{"compound": "tetragonal HgAg2SiSe4", "space_group": "I-42m", "method": "r2SCAN+rVV10", "crystal density [g/cm³]": 6.20, "E_compound − E_competing phases [meV per atom]": 28, "cohesive energy (E_coh) [eV per atom]": 3.11}